LC-ωPBE-D3(BJ)/SMD//B3LYP-D4 predicts that the aqueous cleavage of the Si-Si bond of SiH(SiH3)2-SiH3 (a cluster model of silicon) by HF2⁻ (no further explicit waters, etchant at 1 mol/L, direct path with no adduct) (remark: this method missed its lab check; the change with temperature is unreliable; B3LYP-D4 and ωB97M-V disagree, so the saddle may be misplaced; a lower path may exist; with so few waters the barrier may be far off) has a per-bond log10 TST rate (rate in s⁻¹) for 1 M etchant at T = 80 °C of -3.7.
HSE06 gives Ti on Al's site next to Zr on Al's site in wurtzite AlN in P63mc (charge +1, spin 1/2, about Cs symmetry, nucleus: N with 3 Al at 1.88 to 1.93 Å, 1 Ti at 2.05 Å and 1 Zr at 2.87 Å, 2.05 Å from the atom with the most spin) a smallest-magnitude principal value of the ¹⁴N hyperfine tensor of 1.22 MHz, a ¹⁴N principal hyperfine coupling constant (middle by magnitude) of -4.32 MHz, a largest-magnitude principal value of the ¹⁴N hyperfine tensor of -4.47 MHz and a core contribution to A_iso(¹⁴N) of -0.90 MHz.
optB86b-vdW on r²SCAN geometries predicts that a Ge atom occupying a Zr lattice site (GeZr) in zirconium nitride in Fm-3m, #225 (remark: not checked against measurements) has a solution energy of Ge relative to bulk Ge and bulk Zr of 5.28 eV.
PBEsol predicts that the band of the C-C stretch of CH bonded to two C and Ru (mixed with the bend of CH bonded to two C and Ru; 3 modes per cell) at the reacting site after the step O-H* + Ru(EtCp)(dmpd) → O-Ru(EtCp)* + Hdmpd (dmpd = 2,4-dimethylpentadienyl) on hydroxylated (-111) surface of monoclinic HfO₂ with 2.3 terminal OH/nm² and 2.3 bridging OH/nm² (A_cell = 1.3 nm²) (remark: not checked against measurements; the product may have lower forms) has an IR band intensity per simulation cell (electric field along the surface normal) of 0.8 km/mol.
PBE0-D3(BJ)//ωB97X-D3(BJ) gives the gas-phase ligand exchange MoO2(acac)2 + BH3 → MoH(O)2(acac) + BH2OC(CH3)(CHC(CH3)(O)) (acac: acetylacetonate) (remark: not checked against measurements) a reaction enthalpy ΔH_r (298 K) of -71.3 kJ mol⁻¹.
TASK on r²SCAN geometries gives InAlP₂ (P-4m2) with Ge replacing 1.56% of the P atoms, i.e. 3.4×10²⁰ Ge atoms per cm³ (long-range-ordered alloy, regularly spaced neutral dopants, constrained to the pristine r2SCAN cell, no SO coupling) (remark: not checked against measurements) an energy shift of the top of the valence band on doping, with the cores of the host atoms lined up of 0.060 eV, a spectral weight P_Km(k) of the valence band edge state of 78 %, a Ge character at the top of the valence band of 8.0 %, a VBM spin splitting (minority − majority) of -0.088 eV, a ΔE_CBM (doped minus undoped, host cores aligned) of 0.008 eV and a remaining spectral weight at the bottom of the conduction band of 99 %.
HSE06 predicts that H interstitial near the nitrided SiO₂/4H-SiC interface on the polar faces (in amorphous SiO₂, 0.2 Å from interface 2 (nitrided SiO₂ on C-face 4H-SiC(000-1)), bonded to 1 N for q = +1 and 1 C for q = -1) (remark: one site in one model; a metastable level; includes a wider rearrangement of the stack; its rebonding leaves an atom further out short of a bond; this method missed its lab check) has a thermodynamic charge-state transition energy (+1/0) measured from the valence band top of 4H-SiC of 1.79 eV, an E_C − E(+1/0) for 4H-SiC of 1.35 eV, an ε(+1/0) − E_VBM, a-SiO₂ of 4.06 eV, a trap depth below the conduction band of amorphous SiO₂, +1/0 transition of 3.41 eV, a thermodynamic charge-state transition energy (0/-1) measured from the valence band top of 4H-SiC of 1.50 eV and an E_C − E(0/-1) for 4H-SiC of 1.64 eV.
ωB97M-V/C-PCM//B3LYP-D4 predicts that the Si–N bond-breaking reaction between H₂PO₄⁻ and a cluster mimicking silicon nitride (Si(NH₂)(OH)₂-N(SiH₃)₂) under aqueous conditions (1 M etchant, 3 more waters treated explicitly, associative channel) (remark: this method missed its lab check) has a ΔG of the product complex vs. separated reactants (25 °C) of -13.5 kJ mol⁻¹.
transition-state theory with Eckart tunneling on PBE0-D3(BJ)//ωB97X-D3(BJ) predicts that the gas-phase protolysis Al(CH3O)2(CH3) + CH3OH → Al(CH3O)3 + CH4 (remark: the same calculation in ωB97M-V missed its lab check on rates; overstated, as the saddle lies below the reactants) has a log10 of the high-pressure-limit rate constant (cm³ molecule⁻¹ s⁻¹) at 100 °C of -12.3, a log10 of the high-pressure-limit rate constant (cm³ molecule⁻¹ s⁻¹) at 200 °C of -12.8, a log10 of the high-pressure-limit rate constant (cm³ molecule⁻¹ s⁻¹) at 300 °C of -13.0 and a log10 of the high-pressure-limit rate constant (cm³ molecule⁻¹ s⁻¹) at 400 °C of -13.2.
LDA gives wurtzite-structure ZnO containing 25 at.% sodium and 25 at.% aluminum relative to total cations (zero stress, one Zn₂₄Na₁₂Al₁₂O₄₈ special quasirandom structure (SQS), single-domain) (remark: not checked against measurements) a piezoelectric coefficient e33 of 1.36 C/m2, a piezoelectric coefficient e31 of -0.49 C/m2, a piezoelectric coefficient e15 of -0.44 C/m2 and an effective thin-film piezoelectric coefficient e31,f of -1.23 C/m2.
HISS gives a S–vacancy defect pair (SN–VGa) in wurtzite gallium nitride in P6₃mc, #186 (overall spin moment 3 μB when the defect charge is +1, 2 μB when it is 0, metastable arrangement when it is 0) (remark: the spin is unsure; such values missed their lab check) a vertical emission energy for radiative electron capture at charge state +1 of 1.73 eV, a vertical optical ionization energy, electron to the conduction band, initial charge state 0 of 3.14 eV, an E_em for hole capture at q = 0 (vertical, if radiative) of 0.92 eV and an E_opt (vertical), hole photoionization to the valence band from charge +1 of 2.33 eV.
HSE06 gives Ca on Al's site next to F on O's site in alpha-Al2O3 in R-3c (charge +1, spin 1/2, about C1 symmetry, nucleus: O with 4 Al at 1.87 to 2.17 Å and 1 O at 2.12 Å, with the most spin) an isotropic part of the ¹⁷O hyperfine tensor of -60.1 MHz, a ¹⁷O dipolar hyperfine coupling T (A∥ = a_iso + 2T) of -80.5 MHz, a ¹⁷O quadrupole coupling constant of -8.36 MHz, an EFG asymmetry parameter η of 0.40, a ∫(ρ↑ − ρ↓) dV over the atom's Voronoi cell of 0.488 electrons and a s-orbital spin population in the atom's PAW sphere of 0.011 electrons.
binary-encounter-Bethe (BEB) theory on G0W0 levels//ωB97X-D3(BJ) gives gaseous 1-C6H12 (name: 1-hexene) (remark: not checked against measurements) a total electron ionization cross section at 70 eV of 17.0 Å², a total electron ionization cross section at 100 eV of 16.5 Å², a total electron ionization cross section at 200 eV of 12.9 Å², a total electron ionization cross section at 500 eV of 7.50 Å² and a total electron ionization cross section at 1000 eV of 4.52 Å².
transition-state theory with Eckart tunneling on PW6B95-D3(BJ)//ωB97X-D3(BJ) predicts that the reaction of gaseous Pt(CH₃)₂(cod) with SiH(CH₃)₃ to give PtH(CH₃)(cod) and Si(CH₃)₄ (cod: 1,5-cyclooctadiene) (remark: not checked against measurements; part of the path wasn't followed, so the barrier may be higher) has a log10 of the high-pressure-limit rate constant (cm³ molecule⁻¹ s⁻¹) at 100 °C of -27.3, a log10 of the high-pressure-limit rate constant (cm³ molecule⁻¹ s⁻¹) at 200 °C of -25.0, a log10 of the high-pressure-limit rate constant (cm³ molecule⁻¹ s⁻¹) at 300 °C of -23.4 and a log10 of the high-pressure-limit rate constant (cm³ molecule⁻¹ s⁻¹) at 400 °C of -22.3.
PBEsol on HSE06 geometries predicts that Si on Hf's site next to a vacancy of O in HfSiO4 in I41/amd (charge -1, spin 1/2, about C1 symmetry, nucleus: Hf with 7 O at 2.06 to 2.32 Å, 3.92 Å from the atom with the most spin) has a ∫(ρ↑ − ρ↓) dV over the atom's Voronoi cell of 0.015 electrons.
PBE0-D3(BJ)/SMD//B3LYP-D4 with no outer waters gives the aqueous conversion of [TeO2(C6H4O2)(OH)2]²⁻ (octahedral, singlet, ligand bound by 2 phenolic O) to [TeO2(C6H5O2)(OH)3]²⁻ (octahedral, singlet, ligand bound by 1 phenolic O, protonated at phenolic O) (balanced by liquid water; ligand, in any protonation state: catecholate) (remark: not checked against measurements) a ΔG° at 25 °C of 28.6 kJ mol⁻¹.
r²SCAN+rVV10 gives F/GaAs(110) with 22.2 F atoms nm⁻² adsorbed on the originally clean surface (A = 1.35 nm² per surface cell) (remark: a rebuilt layer, which a real surface needn't reach) an initial mean Bader charge on lifted surface Ga with 5 bonds to added F of 0.73 e, an average Bader atomic charge after the modification, for lifted surface Ga bonded to 5 of the added F of 2.06 e, an average length of the intact Ga–As back bonds before surface modification (lifted surface Ga bonded to 5 added F) of 2.453 Å and a Ga–As bond length following modification, averaged over the intact back bonds of raised surface Ga bonded to 5 added F of 2.476 Å.
rev-vdW-DF2 gives the band of the antisymmetric C-H stretch of CH3 bonded to Si (4 modes per cell) at the reacting site after the step O-H* + SiMe3(NEt2) → O-SiMe2(NEt2)* + CH4 on a-SiO₂ terminated by OH at an areal density of 4.1 nm⁻² (A_cell = 1.5 nm²) (remark: not checked against measurements; one small patch, and a learned potential made the glass; the product may have lower forms) an IR band intensity per simulation cell (electric field along the surface normal) of 15 km/mol.
HSE06 ΔSCF on r²SCAN+rVV10 geometries predicts that an F atom (bonded to Ge of the surface) of reacted NF3 (split into FN (on Ge and Si), F (on Si) and F (on Ge)) on Cl:Si₀.₅Ge₀.₅(100)-(2×1) with both atoms of every dimer singly Cl-terminated (surface coverage 0.82 nm⁻²) (remark: one random arrangement of the alloy; other products may be lower) has a F 1s BE (vs. E_vac of the adsorbate-free surface, one-point calibration to experiment) of 689.94 eV.
r²SCAN predicts that a Zn atom (bonded to 4 O at 1.88 to 2.06 Å) in amorphous multicomponent oxide with In, Ga and Zn cations in a mole ratio of 5:1:6 (quenched sample no. 5, free of defects) (remark: such values missed their lab check; a learned potential made the glass) has a ⁶⁷Zn NMR quadrupolar coupling parameter C_Q of -25.6 MHz and an EFG asymmetry parameter η of 0.33.
PBEsol gives a copper adatom on platinum (100) (remark: the same calculation in r2SCAN+rVV10 missed its lab check on metal adatoms) an adsorption energy relative to the free atom (negative = bound) of -4.302 eV.
RPBE//rev-vdW-DF2 gives the dissociation step cyclo[CH(O)CHCHCHCHCH]_ads → C₆H₆_ads + O_ads on the Ir(100) slab an activation barrier relative to the adsorbed reactant of 0.26 eV.
r²SCAN+rVV10 predicts that P_Se in freestanding 1L WSe₂ (2H phase, biaxial strain ε = +2%) (remark: the carrier is lower when delocalised; such values missed their lab check) has a transition level ε(+/0) measured from the VBM of -0.34 eV, a donor ionization energy (+/0) of 1.79 eV and a vacuum-referenced (+1/0) charge transition level of -5.78 eV.
rev-vdW-DF2 gives Mo-site Si paired with a neighbouring S vacancy in free-standing ML 2H-MoS₂ (remark: a lower bound, as the guest's own compounds aren't counted; not checked against measurements) a formation energy of the neutral defect under Mo-rich conditions, with μ_Si referenced to diamond-structure Si of 3.92 eV and a formation energy of the neutral defect under S-rich conditions, with μ_Si referenced to diamond-structure Si of 2.58 eV.